First-principles data

compound, system, method, remark, (+1/-2) charge transition level above the VBM of orthorhombic HfO2 [eV], adiabatic (+1/-2) trap level below the orthorhombic HfO2 conduction band [eV], "E(+1/-2) − EV, with EV of amorphous SiO2 [eV]", "separation between the amorphous SiO2 conduction-band edge and the +1/-2 trap level, EC − Et [eV]"
oxygen interstitial near the interface between orthorhombic HfO2(100) and amorphous SiO2, "0.5 Å into the amorphous SiO2 layer from interface #1, charge-+1 geometry bonded to 1 Hf + 1 O, charge--2 geometry bonded to 1 Hf + 1 Si", HSE06, one site in one model; this method missed its lab check, 2.03, 4.00, 2.59, 4.89